DFT results

Within rev-vdW-DF2, the band of the bend of OH bonded to Si (mixed with the Si-O stretch of OH bonded to Si; motion of the slab's own bonds; the lower in wavenumber of 2 such; one mode per cell) at the reacting site before the step O-SiMe3* + WF6 → O-WF5* + SiMe3F (earlier: SiMe3(NMe2) binds at O-H and loses NMe2 as HNMe2) on (101) surface of α-cristobalite SiO2 with 4.9 Q³ silanols/nm² (cell area 1.6 nm²) (remark: not checked against measurements) is found to have an IR intensity per cell with the field normal to the surface of 0.2 km/mol.